1. otherwise H-covered Si(001)-2×1 with rebonded SB steps, reaction SiH3CH3(g) → SiH2CH3* + H* (dissociative adsorption) at two neighbouring rebonded atoms at a step's foot (bare Si and bare Si), 4.73 nm² cell: r2SCAN+rVV10 (remark: this method missed its lab check on barriers; the saddle may be that of another motion) activation barrier (from the adsorbed state) 0.08 eV, transition-state energy (relative to the separated reactants) -0.23 eV, reverse barrier 2.31 eV, overall barrier (largest rise from any state to a later one) 0.08 eV
2. bare (0001) face of low quartz (SiO₂) terminated by siloxane groups, reaction H2O → OH* + H* (dissociative adsorption), A_cell = 1.44 nm²: rev-vdW-DF2//r2SCAN+rVV10 (remark: r2SCAN+rVV10 missed its lab check on barriers; may be largely strain; the products lie above the transition state; the saddle covers only part of the step) activation barrier (from the adsorbed state) 1.52 eV, transition-state energy (relative to the separated reactants) 1.34 eV